First-principles data

Within DFT-r2SCAN, the 193Ir Mössbauer resonance in Ir7Sn6Ti4 (Im-3m) is found to have a mean isomer shift δ with respect to metallic iridium of -0.68 mm/s. Within DFT-r2SCAN, the 193Ir Mössbauer resonance in CoFeIr4 (Cmc21) is found to have a mean isomer shift δ with respect to metallic iridium of 0.45 mm/s. Within DFT-r2SCAN, the 193Ir Mössbauer resonance in GaIr4La (P6/mmm) is found to have a mean isomer shift δ with respect to metallic iridium of 0.58 mm/s. Within DFT-r2SCAN, the 193Ir Mössbauer resonance in Ir3Mg4Zn (I4/mmm) is found to have a mean isomer shift δ with respect to metallic iridium of -0.07 mm/s. The 193Ir Mössbauer resonance in Ir5Sc2Sn (Pbam) was studied in DFT-r2SCAN, where its mean isomer shift δ with respect to metallic iridium equals 0.19 mm/s. The 193Ir Mössbauer resonance in As2CaIr2 (P3221) was studied in DFT-r2SCAN, where its mean isomer shift δ with respect to metallic iridium equals -0.61 mm/s. Within DFT-r2SCAN, the 193Ir Mössbauer resonance in Ir5RhW2 (Amm2) is found to have a mean isomer shift δ with respect to metallic iridium of 0.50 mm/s. The 193Ir Mössbauer resonance in GaIrV (P-62m) was studied in DFT-r2SCAN, where its mean isomer shift δ with respect to metallic iridium equals 0.56 mm/s. The 193Ir Mössbauer spectrum of LaIr2Ge (I41/amd) was studied in DFT-r2SCAN, where its mean isomer shift δ with respect to metallic iridium equals 0.65 mm/s. Within DFT-r2SCAN, the 193Ir Mössbauer resonance in Cr5Ir6Rh (Immm) is found to have a mean isomer shift δ with respect to metallic iridium of 1.04 mm/s. Within DFT-r2SCAN, the 193Ir Mössbauer resonance in Ir2O6Pd (P321) is found to have a mean isomer shift δ with respect to metallic iridium of -0.99 mm/s. The 193Ir Mössbauer resonance in Ir9Mn2Ru (P4/mmm) was studied in DFT-r2SCAN, where its mean isomer shift δ with respect to metallic iridium equals 0.43 mm/s. Within DFT-r2SCAN, the 193Ir Mössbauer resonance in Ir9Nb2Rh (P4/mmm) is found to have a mean isomer shift δ with respect to metallic iridium of 0.46 mm/s. The 193Ir Mössbauer resonance in Ge6Ir7Y4 (Im-3m) was studied in DFT-r2SCAN, where its mean isomer shift δ with respect to metallic iridium equals -0.20 mm/s. The 193Ir Mössbauer resonance in beta-CeIr2Si2 was studied in DFT-r2SCAN, where its mean isomer shift δ with respect to metallic iridium equals 0.66 mm/s. Within r²SCAN+rVV10, the 193Ir Mössbauer resonance in InIr2Te3 (P-3m1) is found to have a mean isomer shift δ with respect to metallic iridium of -0.17 mm/s.